Computed values

- Cu3 cluster on H-terminated Si(111) (one H per top Si atom), lowest-energy non-flat-lying structure: r²SCAN+rVV10 r_min(Cu-Cu) within the cluster 2.28 Å, minimum distance to surface H atoms 1.63 Å, cluster net spin magnetic moment from Hirshfeld analysis 0.0 μ_B, binding energy of the cluster to the surface, relative to the free cluster in the same frozen geometry (positive if bound) 3.05 eV
- a 4-atom Cu cluster on bare β-Mo2N(001), lowest flat-lying form: GGA-PBEsol r_min(Cu-Cu) within the cluster 2.48 Å, minimum distance to surface N atoms 1.97 Å, Q_Bader of the cluster -0.74 e, cluster net spin magnetic moment from Hirshfeld analysis 0.0 μ_B, binding energy of the cluster to the surface, relative to the free cluster in the same frozen geometry (positive if bound) 10.58 eV
- 6-atom Cu cluster on Ru(0001), with a full layer of H in fcc hollows, most stable flat-lying geometry: r²SCAN+rVV10 r_min(Cu-Cu) within the cluster 2.48 Å, minimum distance to surface H atoms 1.88 Å, Q_Bader of the cluster 1.09 e, cluster net spin magnetic moment from Hirshfeld analysis 0.0 μ_B, binding energy of the cluster to the surface, relative to the free cluster in the same frozen geometry (positive if bound) 8.08 eV
- 3-atom Cu cluster on TiN(111), with a full layer of O in the places of the next N, and H on one O in three, lowest-energy non-flat-lying structure: r²SCAN+rVV10 (remark: an idealized termination) r_min(Cu-Cu) within the cluster 2.28 Å, minimum distance to surface O atoms 1.85 Å, Q_Bader of the cluster 0.63 e, cluster net spin magnetic moment from Hirshfeld analysis 0.0 μ_B, binding energy of the cluster to the surface, relative to the free cluster in the same frozen geometry (positive if bound) 2.99 eV